Computed values

| Compound | Symmetry | System | Method | Energy relative to the NiAs type structure [meV/atom] |
|---|---|---|---|---|
| ZrN | P63/mmc | P63mc before relaxation | MACE-MPA-0 (machine-learned potential) | 0.000 |
| delta-WN | - | - | MACE-MPA-0 (machine-learned potential) | -38.51 |
| TiTe | F-43m | - | GGA-PBE | 459.1 |